DFT results

crystal; space group; case; method; remark; result
reaction SiHI2* → SiI2* + H* on Si-terminated ZrSi2(021) (axes c < a < b); -; -; harmonic transition-state theory on optB88-vdW//rev-vdW-DF2; the same calculation in rev-vdW-DF2 missed its lab check on barriers; "log10(k_1/s⁻¹), forward step, T = 200 °C 8.1; log10(k_1/s⁻¹), forward step, T = 300 °C 8.9; log10(k_1/s⁻¹), forward step, T = 400 °C 9.5; log₁₀(k_−1/s⁻¹), reverse step, per site with θ = 1 for each reacting adsorbate, T = 300 °C 5.3"
c-boron nitride; -; Zn atom occupying a B lattice site, charge-state-specific ground-state geometry; DD-r²SCAN; not checked against measurements; "ΔV_rel (q = +1, E_F = E_V) 9.5 Å^3; relaxation volume in charge state +1 with the Fermi level at the conduction band minimum 10.1 Å^3; dE_f/dε_∥ ((001) biaxial strain, tension positive, charge state +1, E_F = E_VBM) -380 meV/%; strain derivative of the defect formation energy for uniaxial stress along [110] (tensile strain positive), charge state +1, E_F at the VBM, minimum over defect orientations -222 meV/%; maximum strain derivative of the defect formation energy over orientations, uniaxial tension along [110], charge state +1, Fermi level at the VBM -162 meV/%"
a single Au adatom on monolayer MoS2; -; -; r²SCAN+rVV10; -; "nearest-neighbor S distance at the lowest-energy site 2.30 Å; height h at the preferred adsorption site, above the top atom of the clean surface 2.27 Å; atoms-in-molecules (AIM) charge at the lowest-energy site -0.06 e; absolute Hirshfeld spin moment of the adatom at its most stable site 0.64 μB"
NiAl3; Pnma, #62; off-center Cl on the Al site, Al site at Wyckoff position 8d; r²SCAN + defect scattering theory; not checked against measurements; "direction-averaged residual resistivity per atomic percent in the dilute limit 37.6 μΩ cm per at.%; dilute-limit defect resistivity per at.% for current along a 41.6 μΩ cm per at.%; residual resistivity increase per at.% of defects along [010], dilute limit 28.9 μΩ cm per at.%; dilute-limit defect resistivity per at.% for current along c 42.3 μΩ cm per at.%"
interstitial H near the interface of Hf0.5Zr0.5O2/SiO2 on Si(001); -; 4.8 Å into the amorphous Hf0.5Zr0.5O2 from interface 2, the first interface of SiO2 with Hf0.5Zr0.5O2, bonded to 1 O at charge +1, bonded to 1 Hf + 2 Zr at charge -1; r2SCAN meta-GGA; "one site in one model; shallow levels aren't counted"; defect charge stable across the Si bandgap -1 e
amorphous 3:1:1 indium-gallium-zinc oxide; -; "O atom (of a hydroxyl; neighbours In at 2.12 Å (which has 7 O), In at 2.18 Å (6 O); H at 0.992 Å; 0.99 Å from the defect) at interstitial H (charge +1; as a hydroxyl; nearest metals In at 2.4 Å, In at 2.8 Å, Zn at 2.8 Å, In at 2.8 Å and In at 2.9 Å)"; r²SCAN ΔSCF; "a learned potential made the glass; without the cell's charged background, about 0.2 eV higher per unit of positive charge"; O 1s BE shift vs. mean O BE of the defect-free film 0.97 eV
amorphous InGaZnO4 (cooled at 270 K/ps); -; "Ga atom (bonded to 4 O; 3.28 Å from the defect) at interstitial H (charge -1; as a hydroxyl; nearest metals Ga at 2.5 Å, Zn at 2.6 Å, Ga at 2.6 Å, In at 2.8 Å and Ga at 3.0 Å)"; r2SCAN meta-GGA; "such values missed their lab check; a learned potential made the glass; metals trap two of the electrons, and in HSE06 such forms are almost never as stable as charge +1; includes a lasting rearrangement of the glass"; "⁷¹Ga C_Q 15.8 MHz; η (EFG) 0.81"
Cu–Ga pair (neutral atoms, isolated); -; lowest-energy electronic solution found, vs. two non-interacting atoms; scalar-relativistic ωB97M-V; not checked against measurements; "pair potential V(r) at r = 1.2 Å 36.26 eV; pair potential V(r) at r = 1.3 Å 22.26 eV; pair potential V(r) at r = 1.4 Å 13.48 eV; pair potential V(r) at r = 1.5 Å 7.799 eV; pair potential V(r) at r = 1.6 Å 4.136 eV; pair potential V(r) at r = 1.8 Å 0.221 eV"